PBEsol predicts that the band of the Si-N stretch of NH2 bonded to Si (mixed with the motion of the slab's own bonds; one mode per cell) at the reacting site before the step Mo(CO)6 → Mo(CO)5* + CO on β-Si3N4(0001) with 6.0 NH2 and 6.0 NH per nm² (1.5 nm² cell) has a mean length of the bonds involved in the stretch of 1.732 Å.
PBEsol gives the band of the Ga-O stretch of OH2 bonded to Ga (mixed with the torsion of OH bonded to Ga; 3 modes per cell) on GaN(0001) with OH and H$_2$O coadsorbed in a 3:1 ratio and occupying all top-layer Ga sites (1.0 nm² cell) (remark: the slab has an unscreened polarization field) a mean length of the bonds involved in the stretch of 1.927 Å.
PBEsol predicts that the band of the Si-O stretch of O bonded to Hf and Si (mixed with the Hf-O stretch of O bonded to Hf and Si; motion of the slab's own bonds; one mode per cell) at the reacting site after the step O-H* + HfCp(NMe2)3 → O-Hf(C5H5)(NMe2)2* + HNMe2 on SiO$_2$(101) (α-cristobalite, 4.9 single silanols/nm²) (1.6 nm² cell) (remark: the product may have lower forms) has a mean length of the bonds involved in the stretch of 1.612 Å.
PBEsol predicts that the band of the Si-H stretch of SiH bonded to four Si (one mode per cell) at the reacting site after the step SiH3CH3(g) → SiH2CH3* + H* (at an adatom and the nearest rest atom (bare Si and bare Si)) on clean Si(111)-2×2 with adatoms (1.5 nm² cell) (remark: the product may have lower forms) has a mean length of the bonds involved in the stretch of 1.515 Å.
rev-vdW-DF2 gives the band of the Hf-Cl stretch of Cl bonded to Hf (one mode per cell) at the reacting site before the step (O)2HfCl2* + H2O → (O)2HfCl(OH)* + HCl (earlier: HfCl4 binds at O-H and loses Cl as HCl, then the grafted group loses Cl as HCl to another O-H) on hydroxylated m-HfO$_2$($\bar{1}$11) (2.3 terminal OH and 2.3 μ-OH per nm²) (1.3 nm² cell) a mean length of the bonds involved in the stretch of 2.352 Å.
PBEsol gives the band of the Ga-F stretch of F bonded to Ga (4 modes per cell) on fluorinated β-Ga2O3(010), with 2.9 terminal F and 8.7 bridging F per nm² (1.4 nm² cell) a mean length of the bonds involved in the stretch of 1.749 Å.
rev-vdW-DF2 predicts that the band of the Zr-F stretch of F bonded to two Zr (mixed with the antisymmetric Zr-F stretch of F bonded to three Zr; skeletal bend at Zr bonded to five F and three O; 6 modes per cell) on fluorinated monoclinic ZrO2(-111), with 18.0 F per nm² (1.3 nm² cell) has a mean length of the bonds involved in the stretch of 2.027 Å.
rev-vdW-DF2 gives the band of the Ge-H stretch of GeH bonded to three Ge (3 modes per cell) at the reacting site before the step Ge-H* + MoO2Cl2 → Ge-MoO2Cl* + HCl on Ge(100)-(2×1), with one H on each dimer atom (1.3 nm² cell) a mean length of the bonds involved in the stretch of 1.557 Å.